Simulation summary

orthorhombic TiVO₄ in C222₁, orthorhombic by r2SCAN+U => mass per unit volume 4.01 g/cm^3, energy relative to competing phases 30 meV per atom
monoclinic GeIr₂O₇ in P2₁/c, monoclinic by r2SCAN+rVV10 => ΔHf -1.12 eV atom⁻¹
hexagonal aluminum monotelluride in P6₃/mmc, hexagonal by r2SCAN+rVV10 => ΔHf -0.44 eV atom⁻¹
tetragonal La₂CoTiS₅ in P4mm, tetragonal by r2SCAN+rVV10 => net spin moment 0.00 Bohr magnetons per atom
rock-salt ZrN in Fm-3m by r2SCAN meta-GGA => elastic shear modulus 156.7 GPa, Young modulus 392 GPa; vs experiment: shear modulus 153 GPa (rock salt, average shear modulus), Young's modulus 510 GPa (fcc)
tetragonal NiSiN₂ in P4₂/mmc, tetragonal by r2SCAN meta-GGA => calculated minimum direct band gap 0.59 eV
FeRuO4 in P21212 by r2SCAN meta-GGA => net spin moment 0.00 Bohr magnetons per atom
ScFeSi in Pnma, (201) surface by r2SCAN meta-GGA => electron work function 3.88 eV
rhombohedral Mn₂Fe₂OsF₁₅ in R3̄c, rhombohedral by r2SCAN+U => ΔHf -2.54 eV atom⁻¹
Sb2Po2S in R-3m, (0001) surface by r2SCAN+rVV10 => valence band maximum below the vacuum level 4.66 eV
trigonal NiCr₂ZrO₆ in P3̄m1, trigonal by r2SCAN+U => calculated band gap 1.82 eV
trigonal Co₃WN₅ in P3m1, trigonal by r2SCAN meta-GGA => ΔHf 0.05 eV atom⁻¹
Ta7Si in Pm-3 by r2SCAN meta-GGA => volume 17.5 Å3/atom
orthorhombic Cu₂Ta₂Se₅ in Cmcm, orthorhombic by r2SCAN+rVV10 => volume 19.8 Å3/atom
rhombohedral YMgScZrO₆ in R3, rhombohedral by r2SCAN meta-GGA => volume 12.2 Å3/atom
trigonal NaCaNb₃Te₃O₁₈ in P3̄m1, trigonal by r2SCAN meta-GGA => volume 13.3 Å3/atom
Ni2TiSiO6 in Pna21 by r2SCAN+U => ΔHf -2.42 eV atom⁻¹
FeGa2AlO6 in P-6m2 by r2SCAN+U => ΔHf -2.27 eV atom⁻¹
Ti2NbAl2 in P21/m by r2SCAN meta-GGA => volume 16.5 Å3/atom
monoclinic Mn₃Ni₃N₂ in C2, monoclinic by r2SCAN meta-GGA => calculated band gap 0.00 eV
tetragonal Hg₅Ga₂S₈ in I4̄m2, tetragonal by r2SCAN+rVV10 => mass per unit volume 6.50 g/cm^3, energy relative to competing phases 40 meV per atom, E_coh 2.68 eV atom⁻¹
TiInC in Pmmn by r2SCAN meta-GGA => volume 15.4 Å3/atom
orthorhombic SrAuSnF₇ in Ima2, orthorhombic by r2SCAN+rVV10 => mass per unit volume 6.03 g/cm^3, energy relative to competing phases 47 meV per atom, E_coh 4.36 eV atom⁻¹
tetragonal Cr₃ZnB in I4/mmm, tetragonal by r2SCAN meta-GGA => ΔHf 0.18 eV atom⁻¹